Calculated properties

Formula	System	Method	Remark	Defect level (-1/-2) above E_V of germanium [eV]	Defect level (-1/-4) above E_V of germanium [eV]	Defect level (-2/-3) above E_V of germanium [eV]	Defect level (-3/-4) above E_V of germanium [eV]
Ge vacancy near the HfO2/Ge(001) interface	0.5 Å into the Ge from interface 1, the upper (001) face of Ge against HfO2, at a site bonded to 2 Ge + 2 O	TASK	one site in one model; one charge is only metastable; includes a wider rearrangement of the stack; not converged with the cell's size; the same calculation in HSE06 missed its lab check	1.67	1.17	0.81	1.02